Computed values

ωB97M-V//r2SCAN+rVV10 run on 4H-SiC(11-20) with H on all other sites, reaction CH3* → CH3(g) (desorption of a radical) at a surface Si atom, next to an H-covered C atom, in-plane cell area 1.07 nm² (remark: not checked against measurements) finished: desorption energy, ΔE_des = 4.06 eV
HSE06-D3(BJ)//r2SCAN+rVV10 run on otherwise clean GaAs(111)B-2×2, reaction CH3* → CH3(g) (desorption of a radical) at a surface As adatom, with a bare neighbouring As atom, 1.66 nm² surface cell (remark: not checked against measurements) finished: desorption energy, ΔE_des = 0.90 eV